First-principles data

Task: estimate the r2SCAN meta-GGA result for interstitial H (H_i) in Lu6Ta3C8 (P-31m, No. 162).
Answer: E_bind (single H interstitial) 1.44 eV, volume change on inserting one H atom -1.3 Å^3 and total magnetic moment of the cell with one extra H atom relative to the pristine cell -0.88 μ_B

Task: estimate the r2SCAN meta-GGA result for the (11-3) surface of MgTi8O6 (P2/m).
Answer: surface energy per unit area 1.42 J/m^2

Task: estimate the r2SCAN meta-GGA result for LiTi5O8 (C2/m, No. 12).
Answer: enthalpy of formation -2.99 eV per atom

Q: What does r2SCAN meta-GGA give for CsCu6O8 (Cmmm)?
A: The modulus of rigidity is 21 GPa and the Young modulus is 57 GPa.